First-principles data

At the DD-RSH-CAM level, Co substituting for Ta in Zn3Ta2O8 (C2/c) (1 in 4) shows a calculated electronic gap between occupied and empty levels of 3.560 eV, a total spin moment m_s of the cell of 2 μ_B and a max. atomic spin moment m_s of 1.667 μ_B.

At the DFT-LDA level, Bi incorporated on the Sb sublattice (Bi_Sb) in rhombohedral Sb2Te3 (1 in 14) shows a calculated electronic gap between occupied and empty levels of 0.084 eV.

At the vdW-DF-cx level, Pb incorporated on the Ga sublattice (Pb_Ga) in ordered Ga0.25Al0.75Sb (Pm, no. 6) (1 in 4) shows a calculated electronic gap between occupied and empty levels of 0.000 eV.

At the r²SCAN level, the neutral Ge vacancy (V_Ge) (site 1 of 2) in Ge4HfSnO8 (P2/m, no. 10) (42-atom cell) shows a calculated electronic gap between occupied and empty levels of 0.530 eV.

According to DFT-LDA, a nanosheet of CuB2C8N8 has a calculated electronic gap between occupied and empty levels of 1.041 eV.

At the GGA-PBEsol level, Rh incorporated on the Sn sublattice (Rh_Sn) in kesterite Cu2ZnSnS4 (1 in 4) shows a calculated electronic gap between occupied and empty levels of 0.000 eV.

According to LAK, InN (F-43m, no. 216) has a calculated electronic gap between occupied and empty levels of 0.198 eV.

According to N12, In substituting for Hg (site 1 of 5) in Mg2Hg5Te7 (Cm) (1 in 15) has a calculated electronic gap between occupied and empty levels of 0.000 eV.

According to DFT-LDA, W incorporated on the Ge sublattice (W_Ge) in chalcopyrite ZnGeAs2 (I-42d, no. 122) (1 in 10) has a calculated electronic gap between occupied and empty levels of 0.000 eV.

According to PBEsol+D3(BJ), Bi incorporated on the Si sublattice (Bi_Si) in BaSi2TeO8 (C2/m, no. 12) (1 in 6) has a calculated electronic gap between occupied and empty levels of 0.737 eV.

At the r2SCAN+rVV10 level, In3AlNP3 (Cm, no. 8) shows a calculated electronic gap between occupied and empty levels of 0.000 eV.

According to r²SCAN, Pd incorporated on the Mg sublattice (Pd_Mg) in MgVO3 (Cmcm, no. 63) (1 in 6) (remark: doubtful) has a calculated electronic gap between occupied and empty levels of 0.217 eV.

According to r2SCAN+D3(BJ), Sb incorporated on the Se sublattice (Sb_Se) (site 5 of 5) in ordered GaTe0.375Se0.625 (P3m1, no. 156) (20% Sb) has a calculated electronic gap between occupied and empty levels of 0.000 eV.

According to HISS, P incorporated on the Te sublattice (P_Te) in Cd8S5SeTe2 (Pmm2, no. 25) (1 in 4) has a calculated electronic gap between occupied and empty levels of 0.000 eV and a max. atomic spin moment m_s of 0.404 μ_B.

At the rev-vdW-DF2 level, Li incorporated on the Hg sublattice (Li_Hg) (site 1 of 2) in ordered Hg0.75Zn0.25Te (Amm2, no. 38) (1 in 12) shows a calculated electronic gap between occupied and empty levels of 0.000 eV.

According to GGA-PBEsol, Ga6AlSb7 (P1) has a calculated electronic gap between occupied and empty levels of 0.188 eV and a calculated width of the largest electronic gap close to E_F of 0.201 eV.

At the DFT-LDA level, P incorporated on the S sublattice (P_S) (site 2 of 2) in Ag2In2S3Te (C2, no. 5) (1 in 12) (remark: doubtful: the moment doesn't fit the electron count, so bands are partly filled on this k-mesh) shows a calculated electronic gap between occupied and empty levels of 0.000 eV.

According to rev-vdW-DF2, ordered InP0.125As0.875 (Amm2, no. 38) has a calculated electronic gap between occupied and empty levels of 0.000 eV.

At the revPBE0 level, S substituting for Te in Cu2CdSnTe4 (I-42m) (6.25% S) shows a calculated electronic gap between occupied and empty levels of 1.283 eV.

At the DFT-LDA level, a neutral Cu interstitial defect (Cu_i) in NbCl3Br (C2/m, no. 12) (30-atom cell) shows a calculated electronic gap between occupied and empty levels of 0.105 eV.

At the SCAN+rVV10 level, Bi incorporated on the Te sublattice (Bi_Te) in rock salt SnTe (Fm-3m, no. 225) (1 in 16) shows a calculated electronic gap between occupied and empty levels of 0.000 eV.

According to r²SCAN, Ge substituting for Pb in pyrite-type PbO2 (Pa-3) (6.25% Ge) has a calculated electronic gap between occupied and empty levels of 0.000 eV.

According to r2SCAN+SOC, C incorporated on the Ge sublattice (C_Ge) (site 2 of 4) in SnSi2Ge3 (P-4m2, no. 115) (1 in 12) has a calculated electronic gap between occupied and empty levels of 0.000 eV.

According to HSE, B2 ScIr has a calculated electronic gap between occupied and empty levels of 0.000 eV.

According to r2SCAN0, Bi incorporated on the Se sublattice (Bi_Se) (next to 1 Ca, 4 Mg and 1 Mn) in CaMg2MnSe4 (Fmmm, no. 69) (1 in 16) has a calculated electronic gap between occupied and empty levels of 1.284 eV, a total spin moment m_s of the cell of 1 μ_B and a max. atomic spin moment m_s of 4.561 μ_B.

According to HSE, MgV2HfO6 (R3, no. 146) has a calculated electronic gap between occupied and empty levels of 2.329 eV and a max. atomic spin moment m_s of 1.667 μ_B.

According to r²SCAN, a neutral In vacancy in In2GaAlN4 (Amm2) (32-atom cell) has a calculated electronic gap between occupied and empty levels of 0.091 eV.

According to r²SCAN, a neutral Cu interstitial defect (Cu_i) in K2Cd3SnP4 (P1, no. 1) (30-atom cell) has a calculated electronic gap between occupied and empty levels of 0.000 eV.

According to GGA-PBEsol, the neutral S vacancy (V_S) in AgIn3As2S2 (P-4m2, no. 115) (32-atom cell) has a calculated electronic gap between occupied and empty levels of 0.000 eV.

At the DFT-LDA level, Al incorporated on the Zn sublattice (Al_Zn) in CdZnSn2As4 (I-4, no. 82) (1 in 5) shows a calculated electronic gap between occupied and empty levels of 0.000 eV.

At the r2SCANh level, Ti incorporated on the Sc sublattice (Ti_Sc) in K3ScCl6 (R-3, no. 148) (1 in 4) shows a calculated electronic gap between occupied and empty levels of 2.129 eV, a total spin moment m_s of the cell of 1 μ_B and a max. atomic spin moment m_s of 0.884 μ_B.

According to optB88-vdW, Sb incorporated on the As sublattice (Sb_As) in AsP (P2_1/m, no. 11) (1 in 16) has a calculated electronic gap between occupied and empty levels of 0.000 eV.